DFT results

crystal & space group & theory & result \\
\hline
CaFe2O4-type BaDy2O4 & - & r²SCAN & density 8.04 g/cc; energy relative to the most stable decomposition products -26 meV/atom \\
monoclinic Sr3AsP & #14 & r²SCAN & density 3.83 g/cc; energy relative to the most stable decomposition products 27 meV/atom; atomisation energy per atom 3.60 eV atom⁻¹ \\
Hf3TiN2 & Amm2 & r²SCAN & density 11.60 g/cc; energy relative to the most stable decomposition products 33 meV/atom; atomisation energy per atom 6.96 eV atom⁻¹; N(E_F) 0.42 per eV per atom \\
orthorhombic Y4ZnTe3 & #63 & r2SCAN+rVV10 & density 6.05 g/cc; energy relative to the most stable decomposition products 41 meV/atom; atomisation energy per atom 4.59 eV atom⁻¹; N(E_F) 0.50 per eV per atom \\